{"formula": "C8H8OS2", "sg": "No. 2", "case": "(001) in-plane biaxial strain of +1.5%, no out-of-plane cell relaxation", "xc": "r2SCAN+D3(BJ)-ATM", "hole effective mass (harmonic mean over directions) [m₀]": 4.755, "energy difference ΔE with respect to the unstrained lattice [meV/atom]": 0.311, "⟨σ∥⟩ (tension positive) [GPa]": 0.337}
{"formula": "zinc disulfate", "sg": "No. 2", "xc": "DFT (PBEsol)", "hole effective mass (harmonic mean over directions) [m₀]": 3.310}
{"formula": "Ba4Ca2SnGeTe8", "sg": "No. 12", "xc": "DFT (PBEsol)", "remark": "doubtful", "hole effective mass (harmonic mean over directions) [m₀]": 0.695}
{"formula": "C12Cl8N4O2", "sg": "No. 12", "xc": "MGGAC", "hole effective mass (harmonic mean over directions) [m₀]": 2.037}
{"formula": "SiGe3N4O2", "sg": "No. 1", "case": "(001) in-plane biaxial strain of +4.5%, no out-of-plane cell relaxation", "xc": "HLE17", "hole effective mass (harmonic mean over directions) [m₀]": 4.032}
{"formula": "gadolinium vanadate", "sg": "No. 125", "xc": "HSE12s", "remark": "doubtful", "hole effective mass (harmonic mean over directions) [m₀]": 1.975}
{"formula": "PbGeIn2F10", "sg": "C2", "xc": "DFT (PBEsol)", "remark": "doubtful", "hole effective mass (harmonic mean over directions) [m₀]": 3.595}
{"formula": "KNiRhCl6", "sg": "No. 163", "xc": "r2SCAN meta-GGA", "remark": "doubtful", "hole effective mass (harmonic mean over directions) [m₀]": 4.656}
{"formula": "Ga8P7Sb", "sg": "No. 121", "case": "(001) in-plane biaxial strain of +1.6%, no out-of-plane cell relaxation", "xc": "DFT (PBEsol)", "hole effective mass (harmonic mean over directions) [m₀]": 0.203, "energy difference ΔE with respect to the unstrained lattice [meV/atom]": 5.460, "⟨σ∥⟩ (tension positive) [GPa]": 2.695}
{"formula": "InAl5P6", "sg": "C222", "case": "-2.25% biaxial strain in the (001) plane", "xc": "r2SCAN meta-GGA", "hole effective mass (harmonic mean over directions) [m₀]": 0.372, "energy difference ΔE with respect to the unstrained lattice [meV/atom]": 9.372, "⟨σ∥⟩ (tension positive) [GPa]": -3.187}
{"formula": "Ga4Al3P6As", "sg": "R3m", "case": "on the lattice of In4Al3P6As", "xc": "DFT (PBEsol)", "hole effective mass (harmonic mean over directions) [m₀]": 0.219}
{"formula": "Al2PSb", "sg": "No. 122", "case": "ε_[100] = -1.6%, uniaxial", "xc": "DFT (PBEsol)", "hole effective mass (harmonic mean over directions) [m₀]": 0.279, "energy difference ΔE with respect to the unstrained lattice [meV/atom]": 1.299, "stress along the uniaxial loading direction (positive for tension) [GPa]": -1.024}
{"formula": "AlAsO4", "sg": "Cmcm", "xc": "r2SCAN meta-GGA", "remark": "doubtful", "hole effective mass (harmonic mean over directions) [m₀]": 2.722}
{"formula": "C34H54S2", "sg": "P-1", "xc": "HSE06+D3", "remark": "doubtful", "hole effective mass (harmonic mean over directions) [m₀]": 3.396}
{"formula": "MgSiS3", "sg": "C2/c", "xc": "DFT (PBEsol)", "hole effective mass (harmonic mean over directions) [m₀]": 1.071}
{"formula": "magnesium pyrophosphate", "sg": "No. 14", "xc": "r2SCAN meta-GGA", "hole effective mass (harmonic mean over directions) [m₀]": 3.062}
{"formula": "Si6H22N2O6P2", "sg": "No. 14", "xc": "r2SCAN+D3(BJ)", "remark": "doubtful", "hole effective mass (harmonic mean over directions) [m₀]": 3.686}
{"formula": "V4Co5Sb5", "sg": "No. 82", "case": "(100) in-plane biaxial strain of +2%, no out-of-plane cell relaxation", "xc": "r2SCAN meta-GGA", "remark": "doubtful", "hole effective mass (harmonic mean over directions) [m₀]": 2.223}
{"formula": "C10H6B2F4N4", "sg": "No. 12", "xc": "r2SCAN+rVV10", "remark": "doubtful", "hole effective mass (harmonic mean over directions) [m₀]": 2.236}
{"formula": "Zn2CdS3", "sg": "Cmc21", "xc": "r2SCAN meta-GGA", "hole effective mass (harmonic mean over directions) [m₀]": 0.462}
{"formula": "Hg6TeS3Se2", "case": "free-standing 2D crystal", "xc": "SCAN", "remark": "doubtful", "hole effective mass (harmonic mean over directions) [m₀]": 0.240}
{"formula": "C20H10N2", "sg": "P-1", "case": "at 6 GPa", "xc": "r2SCAN+rVV10", "remark": "doubtful", "hole effective mass (harmonic mean over directions) [m₀]": 2.043}
{"formula": "NaGeBiTe3", "sg": "P3m1", "xc": "DFT (PBEsol)", "hole effective mass (harmonic mean over directions) [m₀]": 0.410, "polycrystalline shear modulus in the Voigt-Reuss-Hill approximation [GPa]": 20.89, "VRH Young's modulus [GPa]": 52.36, "elastic modulus C11 [GPa]": 71.91, "elastic modulus C12 [GPa]": 18.61}
{"formula": "NaLaIn2I6", "sg": "No. 146", "case": "ε_[0001] = -1.5%, uniaxial", "xc": "DFT (PBEsol)", "hole effective mass (harmonic mean over directions) [m₀]": 1.181, "energy difference ΔE with respect to the unstrained lattice [meV/atom]": 0.254, "stress along the uniaxial loading direction (positive for tension) [GPa]": -0.101}
{"formula": "GaAl3BN5", "sg": "No. 160", "xc": "TASK", "hole effective mass (harmonic mean over directions) [m₀]": 0.678}
{"formula": "Ba4YBiO8", "sg": "No. 65", "xc": "MVS", "remark": "doubtful", "hole effective mass (harmonic mean over directions) [m₀]": 3.471}
{"formula": "SrBi2O6", "sg": "No. 162", "case": "under 7.5 GPa", "xc": "DFT (PBEsol)", "hole effective mass (harmonic mean over directions) [m₀]": 3.104}
{"formula": "Na2ZnSiSe4", "sg": "No. 82", "case": "under 4 GPa", "xc": "TASK", "hole effective mass (harmonic mean over directions) [m₀]": 0.632}
{"formula": "HfTiMo2O10", "sg": "No. 2", "case": "ε_[001] = +1.6%, uniaxial", "xc": "HSE06 hybrid DFT", "remark": "doubtful", "hole effective mass (harmonic mean over directions) [m₀]": 1.579}
{"formula": "lithium stannate", "sg": "No. 36", "xc": "DFT (PBEsol)", "hole effective mass (harmonic mean over directions) [m₀]": 1.269, "polycrystalline shear modulus in the Voigt-Reuss-Hill approximation [GPa]": 26.95, "VRH Young's modulus [GPa]": 70.36, "ν (Hill average)": 0.306, "vL (polycrystal) [km/s]": 4.795}
{"formula": "CaSnCl4", "sg": "No. 12", "xc": "r2SCAN+rVV10", "remark": "doubtful", "hole effective mass (harmonic mean over directions) [m₀]": 1.100}
{"formula": "Mg4Zn3CdSe8", "sg": "C2", "xc": "DFT (PBEsol)", "hole effective mass (harmonic mean over directions) [m₀]": 0.355}